r2SCAN meta-GGA run on K2CeY2Zr2O10 [I4/mmm, #139] finished: formation energy = -3.40 eV/atom
r2SCAN+U run on CuGaAlO4 [P4122, #91] finished: formation energy = -2.21 eV/atom
r2SCAN meta-GGA run on ZrSn3O8 [P21212] finished: formation energy = -2.30 eV/atom
r2SCAN+D4 run on BiAsO3 [P21/c, #14] finished: formation energy = -1.29 eV/atom